silicon (Si), Au$_{\mathrm{Si}}$–O$_{\mathrm{i}}$ complex, charge 0, spin 1/2, about Cs symmetry, nucleus: Si with 3 Si at 2.33 to 2.36 Å and 1 Au at 2.42 Å, with the most spin, mean of 2 alike; DD-PBE0 on HSE06 geometries; site spin magnetisation (Voronoi-cell integration) 0.167 electrons
4H-silicon carbide, Cl$_{\mathrm{C}}$–H$_{\mathrm{i}}$ complex, 4H polytype, charge +1, spin 1/2, on the quasi-cubic site of C, about C1 symmetry, nucleus: Si with 4 C at 1.89 to 1.90 Å and 1 Si at 2.61 Å, 2.61 Å from the atom with the most spin; hybrid DFT (HSE06); site spin magnetisation (Voronoi-cell integration) 0.069 electrons; atomic s spin population ρ$_{s}$ (PAW sphere) 0.003 electrons; integrated p spin density inside the atomic PAW sphere 0.005 electrons; d-projected spin magnetization within the atom's PAW sphere 0.017 electrons